{"formula": "Ti₂Si", "sg": "#189", "case": "(101̄0) surface plane, film 5.9 angstroms in thickness", "xc": "MACE-MPA-0 (machine-learned potential)", "E_surf [J/m²]": 2.1}
{"formula": "Ag2GaBO4", "sg": "I-4", "case": "(100) surface, 7.3 Å film", "xc": "r2SCAN+rVV10", "E_surf [J/m²]": 1.5}
{"formula": "Mg₅Y", "sg": "#155", "case": "(101̄0) surface plane, film 8.0 angstroms in thickness", "xc": "MEAM (force field)", "E_surf [J/m²]": 1.0}
{"formula": "HfTaNb", "sg": "#156", "case": "(112̄0) surface plane, film 9.4 angstroms in thickness", "xc": "HSE06", "remark": "doubtful: it includes the strain energy of another functional's geometry", "E_surf [J/m²]": 2.2}
{"formula": "MgAu₄Zn₂Al", "sg": "#166", "case": "(101̄0) surface plane, film 5.2 angstroms in thickness", "xc": "HSE06", "remark": "doubtful: it includes the strain energy of another functional's geometry", "E_surf [J/m²]": 0.7}
{"formula": "Y₄ScSe₄", "sg": "#87", "case": "(110) surface plane, film 18.5 angstroms in thickness", "xc": "vdW-DF-cx", "remark": "doubtful: it includes the strain energy of another functional's geometry", "E_surf [J/m²]": 1.0}
{"formula": "Ti6Sn2O", "sg": "Fm-3m", "case": "(111) surface, 9.5 Å film", "xc": "r2SCAN+D3(BJ)", "E_surf [J/m²]": 2.1}
{"formula": "Cu₂Ni₃Sn₂", "sg": "#8", "case": "(010) surface plane, film 9.7 angstroms in thickness", "xc": "HISS", "remark": "doubtful: it includes the strain energy of another functional's geometry", "E_surf [J/m²]": 1.2}
{"formula": "LuBiO₂", "sg": "#166", "case": "(112̄0) surface plane, film 6.8 angstroms in thickness", "xc": "MACE-MPA-0 (machine-learned potential)", "E_surf [J/m²]": 1.0}
{"formula": "Co₂Pt₃Ni", "sg": "#164", "case": "(0001) surface plane, film 12.9 angstroms in thickness", "xc": "EAM (force field)", "E_surf [J/m²]": 2.6}
{"formula": "elpasolite K₂NaCrF₆", "case": "(110) surface plane, film 5.8 angstroms in thickness", "xc": "PBEsol", "E_surf [J/m²]": 0.4}
{"formula": "BeCd₃S₄", "sg": "#121", "case": "(100) surface plane, film 14.0 angstroms in thickness", "xc": "LDA", "remark": "doubtful: it includes the strain energy of another functional's geometry", "E_surf [J/m²]": 1.3}
{"formula": "Nb₃CN₂", "sg": "#71", "case": "(001) surface plane, film 4.7 angstroms in thickness", "xc": "r²SCAN", "E_surf [J/m²]": 2.1}
{"formula": "Pb₄SnSSe₄", "sg": "#87", "case": "(110) surface plane, film 13.5 angstroms in thickness", "xc": "LAK", "remark": "doubtful: it includes the strain energy of another functional's geometry", "E_surf [J/m²]": 0.2}
{"formula": "Nb₅S₂", "sg": "#139", "case": "(110) surface plane, film 9.5 angstroms in thickness", "xc": "BLYP", "remark": "doubtful: it includes the strain energy of another functional's geometry", "E_surf [J/m²]": 1.0}
{"formula": "SrMg₂Bi₂", "sg": "#12", "case": "(110) surface plane, film 9.0 angstroms in thickness", "xc": "PBEsol", "E_surf [J/m²]": 0.5}
{"formula": "Ni₈N", "sg": "#225", "case": "(111) surface plane, film 16.4 angstroms in thickness", "xc": "optPBE-vdW", "remark": "doubtful: it includes the strain energy of another functional's geometry", "E_surf [J/m²]": 2.0}
{"formula": "SrAu₂In", "sg": "#194", "case": "(101̄0) surface plane, film 12.4 angstroms in thickness", "xc": "HSE06", "remark": "doubtful: it includes the strain energy of another functional's geometry", "E_surf [J/m²]": 0.8}
{"formula": "CoVO₄", "sg": "#12", "case": "(100) surface plane, film 11.0 angstroms in thickness", "xc": "HSE06", "E_surf [J/m²]": 0.9}
{"formula": "CoAgAl2", "sg": "I-4m2", "case": "(100) surface, 11.0 Å film", "xc": "PET-OMat-S (machine-learned potential)", "E_surf [J/m²]": 1.4}
{"formula": "Ni₇GaP₂", "sg": "#139", "case": "(100) surface plane, film 3.6 angstroms in thickness", "xc": "HSE06", "remark": "doubtful: it includes the strain energy of another functional's geometry", "E_surf [J/m²]": 1.7}
{"formula": "Pb₃S₂Se", "sg": "#11", "case": "(010) surface plane, film 8.4 angstroms in thickness", "xc": "LDA", "remark": "doubtful: it includes the strain energy of another functional's geometry", "E_surf [J/m²]": 0.4}
{"formula": "Ba₃TcO₆", "sg": "#12", "case": "(010) surface plane, film 9.0 angstroms in thickness", "xc": "r²SCAN", "E_surf [J/m²]": 0.8}
{"formula": "La₂OS₂", "sg": "#36", "case": "(010) surface plane, film 7.6 angstroms in thickness", "xc": "SevenNet-l3i5 (machine-learned potential)", "E_surf [J/m²]": 0.8}
{"formula": "ScGeO", "sg": "#129", "case": "(100) surface plane, film 5.5 angstroms in thickness", "xc": "r²SCAN", "E_surf [J/m²]": 1.2}
{"formula": "Ba₂PdCuP₂", "sg": "#187", "case": "(112̄0) surface plane, film 4.2 angstroms in thickness", "xc": "GAM", "remark": "doubtful: it includes the strain energy of another functional's geometry", "E_surf [J/m²]": 0.5}
{"formula": "Fe5GaAl4", "sg": "P4/mmm", "case": "(110) surface, 8.1 Å film", "xc": "r²SCAN", "remark": "doubtful: the reference from which the result counts may be unsound", "E_surf [J/m²]": 1.1}
{"formula": "In₃Al₂P₃As₂", "sg": "#44", "case": "(100) surface plane, film 6.1 angstroms in thickness", "xc": "PBEsol", "E_surf [J/m²]": 0.8}
{"formula": "InSbTe2", "sg": "R-3m", "case": "(10-10) surface, 6.4 Å film", "xc": "SCAN+rVV10", "remark": "doubtful: it includes the strain energy of another functional's geometry", "E_surf [J/m²]": 0.4}
{"formula": "Zr₄NbGa₃", "sg": "#140", "case": "(101) surface plane, film 9.4 angstroms in thickness", "xc": "r²SCAN", "E_surf [J/m²]": 1.9}
{"formula": "Nb3MoRu", "sg": "Cmcm", "case": "(010) surface, 16.1 Å film", "xc": "PBEsol", "E_surf [J/m²]": 3.1}
{"formula": "KBrF6", "sg": "R-3m", "case": "(11-20) surface, 7.7 Å film", "xc": "r²SCAN", "E_surf [J/m²]": 0.1}